compound	space group	method	hole effective mass mh* harmonically averaged over directions [m0]	Hill shear modulus [GPa]	VRH Young's modulus [GPa]	stiffness matrix element C11 [GPa]	stiffness matrix element C12 [GPa]
Mg2In2S3Te2	P-3m1	BEEF-vdW	0.292	9.61	24.92	58.86	27.22